First-principles data

We ran DFT-r2SCAN on an O atom (bonded to 3 In and 1 Zn; 3.80 Å from the defect) at an O vacancy (charge +2; the missing O was bonded to 3 In and 1 Zn; nearest metals In at 1.8 Å, Zn at 2.2 Å, In at 2.4 Å, In at 2.6 Å and Zn at 3.3 Å) in amorphous InGaZnO$_4$ cooled from the melt at 270 K/ps (remark: not checked against measurements; a learned potential made the glass; includes a lasting rearrangement of the glass; without the cell's charged background, about 0.2 eV higher per unit of positive charge; with the core hole its sign may differ) and found that its O 1s binding energy shift without final-state effects, relative to the O average in the defect-free film is 0.43 eV and its ΔE$_B$(O 1s, initial state) with respect to the same site in the defect-free cell is 0.14 eV.